1. NaTl2Ni2F7 (I4/mmm): HSE06 calculated smallest direct band-gap energy Eg,dir 4.80 eV, calculated band-gap energy (incl. SOC) 4.59 eV
2. monoclinic Ag3AmF7 (Cm, no. 8): HSE06 calculated smallest direct band-gap energy Eg,dir 1.65 eV